We ran PBE on Si₄C₃Ge [P4̄m2] (remark: doubtful: it includes the strain energy of another functional's geometry) and found that its formation energy from the elements is 0.11 eV atom⁻¹. When Rh₃ScC [Pm3̄m] is calculated with LDA+U, the volume per atom is 13.0 A^3/atom. We ran GFN1-xTB (tight binding) on chalcopyrite GaInP₂ (-1.5% (001) biaxial strain) and found that its volume per atom is 23.7 A^3/atom. When Cr₂OTeBr₂ [Pmm2] is calculated with rev-vdW-DF2, the volume per atom is 24.0 A^3/atom. When a 2D form of iron(II) sulfide is calculated with HSEsol, the calculated band-gap energy is 0.00 eV. When 3C-germanium carbide is calculated with PET-OMat-S (machine-learned potential) (remark: doubtful: it includes the strain energy of another functional's geometry), the E − E(P63/mmc) is -458.8 meV atom⁻¹. We ran LDA on SnPbSSe [Pmm2] and found that its lowest ω_opt(Γ) (< 0 if imaginary) is 32.31 cm⁻¹. When magnesium sulfide [P6₃mc] (-1.2% (0001) biaxial strain) is calculated with LDA, the out-of-plane strain normal to (0001) is 1.137 %.